PBEsol on HSE06 geometries run on hexagonal La₂O₃, vanadium on the lanthanum site, charge +1, spin 1/2, about Cs symmetry, nucleus: La with 7 O at 2.33 to 2.72 Å, 3.4 Å from the atom with the most spin, mean of 2 alike (remark: hardly checked against measurements for such a metal; the isotropic part lacks core polarization) finished: ¹³⁹La isotropic hyperfine coupling constant = 7.03 MHz, ¹³⁹La dipolar hyperfine term A_dip (A∥ = A_iso + 2A_dip) = 0.40 MHz